Calculated properties

| Formula | System | Functional | Remark | Infrared intensity (per cell, field normal to the surface) [km/mol] |
|---|---|---|---|---|
| Si(001)-(2×1):H surface (termination intact outside the sites involved) | band of the rock of SiH3 bonded to Ge (2 modes per cell) at the reacting site after the step SiH3Cl(g) → SiH3* + Cl* (at neighbouring atoms of two dimers in one row (bare Ge and bare Ge)), cell area 2.4 nm² | rev-vdW-DF2 | not checked against measurements; the product may have lower forms | 0.9 |
| amorphous SiO₂ surface model (OH coverage = 4.1 nm⁻²) | band of the Si-O stretch of OH bonded to Si (mixed with the bend of OH bonded to Si; motion of the slab's own bonds; one mode per cell) at the reacting site after the step O-H* + SiCl4 → O-SiCl3* + HCl, cell area 1.5 nm² | rev-vdW-DF2 | not checked against measurements; one small patch, and a learned potential made the glass; the product may have lower forms | 53 |